When CuPt-ordered GaAlAs2 (11-20) (6.1 Å film) is calculated with MS2, the electron affinity is 4.90 eV.
We ran GGA-PBEsol on the (110) surface of IrCuAl2 [P4/mmm] (10.5 Å film) (remark: doubtful) and found that its average DOS within approximately ±0.2 eV of the Fermi level is 0.375 states/eV per atom.
We ran GGA-PBE on cubic LaH3 (110) (11.8 Å film) and found that its computed bandgap is 0.84 eV. In experiments on bulk LaH3 (Fm-3m), the optical gap is 1.87 eV.
We ran GGA-PBE on the (001) surface of B20 NiSi [P213] (8.9 Å film) (remark: doubtful: it includes the strain energy of another functional's geometry) and found that its surface energy γ is 0.72 J/m².
When a neutral Li interstitial in HfTe2 [P-3m1] (under +1.2% of biaxial strain in the (0001) plane, 27-atom cell) is calculated with DFT-LDA, the average DOS within approximately ±0.4 eV of the Fermi level is 0.304 states/eV per atom.
When a (110) slab of stishovite (SiO2) (9.0 Å film) is calculated with PBE+D3(BJ) (remark: doubtful: it includes the strain energy of another functional's geometry), the surface energy γ is 1.63 J/m². When SiO2 (phase not stated) is measured, the mean surface energy is 0.307 J/m² (silica).
When a two-dimensional (2D) nanosheet of Au2SO4 [Fddd, #70] (2 layers) is calculated with HSE06 hybrid DFT, the computed bandgap is 2.71 eV.
When a neutral O-site vacancy (site 2 of 4) in Mg3ZnO4 [Pm, #6] (32-atom cell, from the pure elements) is calculated with PBE+D3(BJ) (remark: doubtful: it includes the strain energy of another functional's geometry), the E_f is 5.50 eV.
When Zr substituting for Nb in delta′-NbN [P63/mmc] (1 in 18) is calculated with GGA-PBE, the average DOS within approximately ±0.4 eV of the Fermi level is 0.241 states/eV per atom.
When ZrTiGe2O8 [Immm, #71] is calculated with revPBE (remark: doubtful: it includes the strain energy of another functional's geometry), the energy relative to the composition-weighted average of TiGeO4 and ZrGeO4 in their Cmmm forms is 3.792 meV/atom.
When Nb4C5 [I4/m, #87] is calculated with GGA-PBE, the volume per atom is 12.3 Å³/atom.
We ran SevenNet-l3i5 (machine-learned potential) on GeSnSiN4 [I2_12_12_1, #24] and found that its volume per atom is 12.2 Å³/atom.
We ran GGA-PBE on the (100) surface of PtNiGeSi [Pmn21] (7.1 Å film) and found that its mean NN distance is 2.354 Å, its slab thickness d between the centres of the outermost atoms is 5.481 Å and its minimum nearest-neighbour distance is 2.272 Å.
We ran DFT-LDA on Sn substituting for Si in YIr2Si2 [I4/mmm] (1 in 10) and found that its energy of substitution is 1.99 eV.
We ran PBE+D3 on a two-dimensional (2D) nanosheet of B4N3P [R-3m, #166] (1 layer) (remark: doubtful) and found that its electron affinity is 2.72 eV.
We ran DFT-LDA on KNaI2 (11-20) [R-3m, #166] (7.1 Å film) and found that its electron affinity is 1.73 eV.
When Ba2SrPt3Sb3 (10-10) [R32, #155] (6.8 Å film) is calculated with GGA-PBEsol, the average DOS within approximately ±0.2 eV of the Fermi level is 0.423 states/eV per atom.
We ran GGA-PBEsol on LaNi2Ge2 [I4/mmm, #139] and found that its heat of formation is -0.73 eV/atom.
When As substituting for P in wurtzite BP [P63mc] (1 in 18) is calculated with GFN1-xTB (tight binding), the computed widest gap in the density of states around EF is 2.568 eV and the computed HOMO-LUMO gap is 2.568 eV. As measured, undoped BP (F-43m) has a band gap of 2.1 eV.
When MgHg3Te4 [P-43m] is calculated with RPBE, the heat of formation is -0.47 eV/atom.
We ran GGA-PBEsol on the (100) surface of GeSi3 [Pmn21] (11.6 Å film, hydrogen-capped) and found that its nucleus-to-nucleus film thickness excluding hydrogen atoms is 9.703 Å and its smallest separation between two non-hydrogen atoms is 2.340 Å.
We ran GGA-PBEsol on LuYPCl [R3m, #160] and found that its average DOS within approximately ±0.2 eV of the Fermi level is 0.375 states/eV per atom and its mean magnitude of the group velocity on the Fermi surface is 5.154 10⁵ m/s.
We ran PBE+D3 on a neutral Zn-site vacancy (site 1 of 2) in Mg2Zn3O5 [I-4m2, #119] (50-atom cell) and found that its net spin magnetic moment per cell is 2 μ_B and its largest atomic spin magnetic moment is 0.309 μ_B.
We ran HSE06@PBE on a neutral Se-site vacancy in SnZnSSe [R3m, #160] (28-atom cell) and found that its computed widest gap in the density of states around EF is 0.777 eV and its computed HOMO-LUMO gap is 0.777 eV.
When a two-dimensional (2D) nanosheet of BiSbTe3 [C2/m, #12] (1 layer) is calculated with DFT-LDA, the ionisation energy is 5.35 eV.
When a substitutional Cl impurity at the C site (next to 6 Hf) in Hf3TaC4 [R-3m, #166] (1 in 16) is calculated with SCAN, the average DOS within approximately ±0.4 eV of the Fermi level is 0.230 states/eV per atom.
We ran MACE-MPA-0 (machine-learned potential) on a neutral S-site vacancy (next to 3 Al and 1 Hg) in HgFeAl4S8 [F-43m, #216] (28-atom cell, from the pure elements) and found that its E_f is 1.39 eV.
When CdHg3Se4 [P-43m, #215] is calculated with Stillinger-Weber (force field), the VRH shear modulus G is 21.59 GPa, the isotropic Young's modulus in the Voigt–Reuss–Hill (VRH) scheme is 56.91 GPa, the elastic stiffness constant C11 is 74.24 GPa, the elastic stiffness constant C12 is 41.00 GPa, the elastic stiffness constant C44 is 25.72 GPa and the Poisson's ratio (Hill) is 0.318.
We ran GGA-PBE on K2MgCrF6 [I4/mmm, #139] and found that its largest atomic spin magnetic moment is 3.445 μ_B.
We ran GGA-PBEsol on HfZrSe4 [C2/m, #12] and found that its hole effective mass mh* harmonically averaged over directions is 0.280 mₑ.
When AuCuSb2 (10-10) [P-3m1, #164] (7.5 Å film) is calculated with GGA-PBE, the mean NN distance is 2.662 Å, the slab thickness d between the centres of the outermost atoms is 5.964 Å and the minimum nearest-neighbour distance is 2.626 Å.
We ran GGA-PBEsol on Pt2GeSi (100) [Pmn2_1, #31] (5.4 Å film) and found that its surface energy γ is 1.52 J/m².